{"formula": "4H-SiC", "sg": "P63mc", "case": "interstitial Mo, 4H polytype, neutral, 1e20 defects/cm³, 300 K, relaxation-time approximation", "xc": "r²SCAN + T-matrix and Boltzmann transport", "remark": "this method missed its lab check", "frequency at which the cumulative κL reaches 50% of its total [THz]": 2.4, "phonon MFP at 50% thermal conductivity accumulation [nm]": 1700}
{"formula": "Co(CH2CHCH2)(CO)2 on Al/Co-terminated CoAl(110)", "xc": "rev-vdW-DF2", "nearest-neighbor distance from adsorbate Co to surface Co [Å]": 2.36, "d_min(Co–Al), adsorbate Co to surface Al [Å]": 2.38, "d_min(C–Co), adsorbate C to surface Co [Å]": 1.81, "d_min(C–Al), adsorbate C to surface Al [Å]": 2.25, "maximum Co-C bond length within the adsorbate [Å]": 2.09, "largest C-C bond length inside the adsorbate [Å]": 1.50}
{"formula": "free-standing (101)-cut membrane of rutile-structured SnO2 (P42/mnm) comprising 6 cationic layers", "case": "after adsorption of 3 HF per 27 Å² on each of the two surfaces", "xc": "r²SCAN+rVV10", "remark": "not checked against measurements; some molecules are loosely bound and turn easily; sensitive to the arrangement of H; the k-mesh can miss a band edge", "energy from the valence band maximum to the vacuum level (average of both surfaces) [eV]": 8.91, "electron affinity E_vac − EC (avg. of both sides) [eV]": 6.70, "calculated bandgap energy (counting any surface states) [eV]": 2.2}
{"formula": "ALD surface step Al(N(CH3)2)(C2H5)2* → Al(C2H5)2* + N(CH3)2* on the Al/Sc-terminated Al3Sc(111) slab", "xc": "r²SCAN+rVV10//rev-vdW-DF2", "remark": "the same calculation in rev-vdW-DF2 missed its lab check", "activation energy from the adsorbed reactant [eV]": 0.63, "ETS − E(gas-phase reactant) [eV]": -1.34}
{"formula": "InGaZnO4 in the amorphous phase", "case": "In atom (neighbours O at 2.07, 2.08, 2.10, 2.14 and 2.26 Å; nearest metal Zn at 2.96 Å; 5.43 Å from the defect) at an O vacancy holding one H (charge 0; as H on metal; the missing O was bonded to 1 In and 3 Zn; nearest metals Zn at 1.7 Å, Zn at 1.9 Å, Zn at 2.6 Å, In at 2.7 Å and Ga at 3.2 Å)", "xc": "DFT (r2SCAN)", "remark": "a learned potential made the glass; this form is never the stable one in HSE06", "spin-up minus spin-down s-electron count in the atomic PAW sphere [electrons]": 0.004, "p-orbital spin population in the atom's PAW sphere [electrons]": 0.001, "local d spin magnetization in the PAW sphere [electrons]": 0.001}
{"formula": "parkerite (Ni3Bi2S2)", "case": "DFT structure at the r2SCAN level, a axis longest and c shortest", "xc": "LAK + Boltzmann transport with a constant mean free path", "remark": "the same calculation in r2SCAN missed its lab check", "ordinary RH at 295 K (low-field limit, directional average, negative if electron-like) [×10⁻¹⁰ m³/C]": 1.78}
{"formula": "the product complex of the gas-phase abstraction RhCl3 + H → RhCl2 + HCl", "case": "doublet", "xc": "ωB97M-V//ωB97X-D3(BJ)", "remark": "not checked against measurements; a ground state's spin is unsure", "298 K enthalpy referenced to the isolated reactants [kJ/mol]": -266.0}
{"formula": "perovskite SrTiO3 with 1 Ba for Sr in 4 formula units", "case": "(110) film at +2% biaxial strain, space group Pm, pseudocubic axes a ≤ b, single domain at 0 K and fixed strain", "xc": "DFT (LDA)", "remark": "the same calculation in r2SCAN+rVV10 missed its lab check; for one orientation of the dopants; seems to include a switch that may be irreversible; the cell is polar, so this may be a frozen ferroelectric's response; omits the quantum motion that keeps real SrTiO3 non-polar", "out-of-plane εr between E = −1 and +1 MV/cm": 235, "out-of-plane polarization change ΔP⊥ under an applied field of 1 MV/cm [μC/cm²]": 20.75, "stored energy density at an out-of-plane field of 1 MV/cm [J/cm³]": 7.91}
{"formula": "Ge", "sg": "Fd-3m, No. 227", "case": "substitutional Al on the Ge site at the (111) extrinsic stacking fault, defect charge -1, its bulk site taken as zero", "xc": "PBEsol on rescaled r²SCAN geometries (VASP)", "remark": "not checked against measurements", "E_site at d = 1.2 Å from the fault center (cubic layer) [eV]": 0.004, "site energy ΔE in a hexagonal (ABA) stacking environment, 2.0 Å from the central plane of the planar defect [eV]": 0.011, "site energy ΔE in a hexagonal (ABA) stacking environment, 4.5 Å from the central plane of the planar defect [eV]": 0.006}
{"formula": "amorphous WO3 with 4.1 OH per nm² (a model of tungsten's native oxide) versus methylated amorphous SiO2 (a model of SiOCH), with 2.8 Si-CH3 and 1.4 OH per nm²", "case": "initial uptake of bis(ethylcyclopentadienyl)ruthenium with no inhibitor, at 10 Pa precursor", "xc": "transition-state theory on rev-vdW-DF2//r²SCAN+rVV10 (no better than guessing on published processes)", "remark": "this method missed its lab check on sticking probabilities; first steps on ideal surfaces, not a film's selectivity; one patch of a glass that a learned potential made; the limits are for a further step that takes 1 s or no time; the slab may have a lower form; this approach missed its lab check on selectivity; uptake on SiOCH may be too high; uptake on oxidised W may be too low", "lower bound on log10 of the oxidized W:SiOCH uptake-rate ratio at 150 °C": 8.9, "upper limit of the common logarithm of the ratio of the uptake rate on oxidized tungsten to that on SiOCH at 150 °C": 11.8}
{"formula": "amorphous SiO2 surface model (OH coverage = 4.1 nm⁻²)", "case": "band of the symmetric C-H stretch of CH3 bonded to O (2 modes per cell) at the reacting site after the step O-H* + SiPh(OMe)3 → O-SiPh(OMe)2* + MeOH, 1.5 nm² surface cell", "xc": "r²SCAN+rVV10", "remark": "such values missed their lab check in r2SCAN+rVV10; one small patch, and a learned potential made the glass; the product may have lower forms", "lowest harmonic normal-mode frequency within the band [cm-1]": 2992, "harmonic wave number of the uppermost mode in the band [cm-1]": 3014, "ν̃_harm (E ⊥ surface) [cm-1]": 3009, "infrared absorption wavenumber (harmonic approx., in-plane field) [cm-1]": 2993}
{"formula": "In2O3 in the amorphous phase", "case": "O atom (bonded to 3 In at 2.12 to 2.15 Å), quenched, defect-free, sample ID 2", "xc": "DFT (r2SCAN)", "remark": "such values missed their lab check; a learned potential made the glass", "C_Q (e²qQ/h) of ¹⁷O [MHz]": 4.60, "η (EFG)": 0.45}
{"formula": "a single Rh adatom at a close-packed step of Rh(100)", "xc": "transition-state theory on PBEsol", "remark": "the same calculation in r2SCAN+rVV10 missed its lab check on barriers; the prefactor is assumed, and may be tenfold off", "push-out rate per path for descending the step at 25 °C [s⁻¹]": 4.1e-08, "push-out rate per path for descending the step at 100 °C [s⁻¹]": 0.00039, "push-out rate per path for descending the step at 250 °C [s⁻¹]": 14, "push-out rate per path for descending the step at 400 °C [s⁻¹]": 4500}
{"formula": "the gas-phase dissociative ionization e⁻ + PtOF → PtO⁺ + F + 2 e⁻", "xc": "PBE0-D3(BJ)//ωB97X-D3(BJ)", "remark": "not checked against measurements; a ground state's spin is unsure", "Eth (thermochemical, 0 K) [eV]": 13.69}
{"formula": "gas-phase reaction SiMe3(acac) → SiMe3 + acac", "case": "acac: acetylacetonato", "xc": "a collision-limit estimate on r²SCAN-D4//PBE0-D3(BJ)", "remark": "not checked against measurements", "maximum possible log10 k∞ at 200 °C, k∞ in s⁻¹": -22.3, "maximum possible log10 k∞ at 300 °C, k∞ in s⁻¹": -14.9, "maximum possible log10 k∞ at 400 °C, k∞ in s⁻¹": -9.7}
{"formula": "the gas-phase ion-pair formation e⁻ + Mg(tBu)Cl → Mg(tBu)⁺ + Cl⁻ + e⁻", "xc": "CCSD(T)//ωB97X-D3(BJ)", "remark": "not checked against measurements", "Eth (thermochemical, 0 K) [eV]": 7.46}